DFT results

## ordered YTa₀.₅Nb₀.₅O₄ (space group C2), phosphorus dopant on an oxygen site (PO) (site 1 of 4), sublattice concentration 1/16
r2SCAN+rVV10 results
remark: doubtful: it includes the strain energy of another functional's geometry
substitution energy: 7.87 eV